Calculated properties

GGA-PBEsol predicts that a neutral Zr vacancy (VZr) in orthorhombic Hf<sub>2</sub>Zr<sub>2</sub>Al<sub>3</sub> intermetallic (Cmmm) (28-atom simulation cell) has an average DOS within approximately ±0.4 eV of the Fermi level of 0.702 states/eV per atom.

HSE gives a sheet of In2Si2TeS5 a mean nearest-neighbour distance of 2.272 Å, a vertical height h between the lowest and highest atoms of 3.669 Å, a length of lattice vector a of 6.415 Å, a b-axis length of 10.91 Å, a mean nearest-neighbour (NN) separation for tellurium of 2.482 Å and a mean nearest-neighbour (NN) separation for sulfur of 2.135 Å.

GGA-PBEsol predicts that orthorhombic ordered V<sub>2</sub>Al<sub>0.25</sub>Ga<sub>0.75</sub> (Immm) has an average volume per atom of 13.6 Å³ per atom.

HSE predicts that tetragonal Ti<sub>2</sub>MoRh<sub>9</sub> intermetallic (P4/mmm) has an average DOS within approximately ±0.4 eV of the Fermi level of 0.436 states/eV per atom.

GGA-PBEsol gives tetragonal Ti<sub>5</sub>MoZn<sub>4</sub> intermetallic (P4/mmm) an average DOS within approximately ±0.4 eV of the Fermi level of 0.830 states/eV per atom.

r²SCAN predicts that the (10-11) surface of rhombohedral RhPt<sub>2</sub>Sn<sub>4</sub> intermetallic (R-3m) (7.2 Å thick layer) has an average DOS within approximately ±0.2 eV of the Fermi level of 0.445 states/eV per atom.

GGA-PBEsol gives a neutral Yb-on-Cd antisite (YbCd) (6-fold site) in C14 Laves phase Cd<sub>2</sub>Yb (supercell of 36 atoms, under ytterbium-rich conditions) an energy of formation of 0.44 eV.

HSE06+D3 gives a two-dimensional crystal of rhombohedral Ga<sub>2</sub>SnI<sub>6</sub> (gallium tin iodide) (R3) (N = 2 layers) a calculated E<sub>g</sub> of 2.89 eV.

r2SCAN+rVV10 gives the (0 0 1) surface of orthorhombic ZrPdIn<sub>2</sub> intermetallic (Cmcm) (10.4 Å thick layer) a vacuum work function of 4.22 eV.

BEEF-vdW predicts that a neutral Sn vacancy (VSn) (site 2 of 2) in orthorhombic Sn<sub>2</sub>Pb<sub>3</sub>S<sub>4</sub>Se (Imm2) (relative to the pure elements, supercell of 30 atoms) has an energy of formation of 1.38 eV.

GGA-PBEsol predicts that a monoclinic Ir<sub>2</sub>O<sub>2</sub>F<sub>3</sub>(1 1 0) slab (C2/c) (8.7 Å thick layer) has a vacuum work function of 5.59 eV.

r2SCAN+D3(BJ) gives a sheet of CrTe2I (C2/m) (2 layers) a largest local spin magnetic moment μ<sub>spin</sub> of 3.295 Bohr magnetons.

HSE gives a neutral Si-on-C antisite (SiC) (site 2 of 8) in monoclinic TaSi<sub>7</sub>C<sub>8</sub> (Cm) (relative to the pure elements, supercell of 32 atoms) (remark: doubtful: it includes the strain energy of another functional's geometry) an energy of formation of 3.97 eV.

HSE gives a Zn atom occupying a Mn lattice site (ZnMn) in monoclinic Mn<sub>2</sub>Na<sub>3</sub>SbO<sub>6</sub> (C2/m) (1/6 substitution) a substitution energy E<sub>sub</sub> of 0.96 eV.

HSE gives the (010) surface of In2S3 (Fddd) (5.4 Å film) a calculated lowest direct bandgap of 3.277 eV. As measured, bulk In2S3 (β, I41/amd) has a smallest direct gap of 2.0 eV (300 K, optical).

GGA-PBEsol gives the (0 0 1) surface of tetragonal YCu<sub>4</sub>P<sub>2</sub> (yttrium copper phosphide) (P4<sub>2</sub>/mnm) (3.7 Å thick layer) a vacuum work function of 3.75 eV.